Computed values

crystal & space group & case & functional & remark & result & expt. \\
\hline
Ba1 Cu2 F2 Se2 Sr1 & P4mm, tetragonal & Se vacancy (V_Se), Wyckoff position 1a (0, 0, 0.5) & DD-RSH-CAM & further charges may be stable & (+2/0) transition level above the valence band 1.18 eV; (+2/0) transition level below the conduction band 2.27 eV; acceptor ionization energy (0/−1) 3.03 eV; (0/−1) acceptor level below the conduction band 0.42 eV; (−1/−2) double acceptor level above the valence band 3.20 eV; (−1/−2) double acceptor level below the conduction band 0.25 eV & - \\
TaRuAs & F-43m & Te on As's site & HSE06 hybrid DFT & - & (+1/0) donor level above the valence band 1.33 eV; donor ionization energy (+1/0) 0.00 eV & - \\
wurtzite BeSe & P63mc & interstitial Be & HSE06 hybrid DFT & further charges may be stable & (+2/+1) double donor level above the valence band 1.69 eV; (+2/+1) double donor level below the conduction band 2.43 eV; (+1/0) donor level above the valence band 2.34 eV; donor ionization energy (+1/0) 1.78 eV; (0/−2) transition level above the valence band 3.48 eV; (0/−2) transition level below the conduction band 0.64 eV & - \\
2H-ZnS & - & Al dopant on a Zn site (Al_Zn) & HSE06 hybrid DFT & - & (+1/0) donor level above the valence band 3.40 eV; donor ionization energy (+1/0) 0.04 eV & ZnS (phase not stated): defect level below the conduction band 0.074 eV (single crystal, for Al, shallow donor, thermal ionisation energy), defect level below the conduction band 0.1 eV (for Al, donor, Al on Zn site) \\